- Zn2SiGeN4 (P21): r2SCAN highest Γ-point phonon frequency of the simulation cell 873.2 1/cm, mixing energy relative to ZnGeN2 and ZnSiN2 in the P21/c structure 2.534 meV/atom
- SnSi (F-43m): PBEsol highest Γ-point phonon frequency of the simulation cell 343.1 1/cm, ΔE_mix vs. Fd-3m Si and Fd-3m Sn 139.8 meV/atom
- Ba1 O1 Pb1 Sr2 (#123): r2SCAN highest Γ-point phonon frequency of the simulation cell 255.0 1/cm, mixing energy relative to Ba3PbO and Sr3PbO in the Pm-3m structure 27.67 meV/atom
- SbP (P21): PET-MAD-S 1.6+D3(BJ) (machine-learned potential) (remark: doubtful: it relaxed to a cell whose proportions differ from the given one's by over 8%) highest Γ-point phonon frequency of the simulation cell 306.8 1/cm
- Ba3Sr2CdO6 (Pmmm): SevenNet-l3i5 (machine-learned potential) highest Γ-point phonon frequency of the simulation cell 413.1 1/cm
- As1 In4 P3 (#215): MACE-MPA-0 (machine-learned potential) highest Γ-point phonon frequency of the simulation cell 305.6 1/cm, mixing energy relative to InP and InAs in the F-43m structure 0.392 meV/atom
- Al3 As3 In1 Sb1 (#8): PBEsol highest Γ-point phonon frequency of the simulation cell 351.0 1/cm
- zinc-blende AlAs (F-43m): RPBE highest Γ-point phonon frequency of the simulation cell 370.8 1/cm
- Co12 Ir1 Pd3 (#187): SevenNet-l3i5 (machine-learned potential) highest Γ-point phonon frequency of the simulation cell 324.4 1/cm, mixing energy relative to IrCo3 and PdCo3 in the P-6m2 structure 21.08 meV/atom
- Ag3ClF2 (I4/mmm): PET-MAD-S 1.6 (machine-learned potential) highest Γ-point phonon frequency of the simulation cell 322.1 1/cm
- ZrTiO4 (zirconium titanate) (#119): PBEsol highest Γ-point phonon frequency of the simulation cell 831.0 1/cm
- AlGaO3 (R-3): PBE highest Γ-point phonon frequency of the simulation cell 674.2 1/cm, mixing energy relative to Al2O3 and Ga2O3 in the R-3 structure 17.46 meV/atom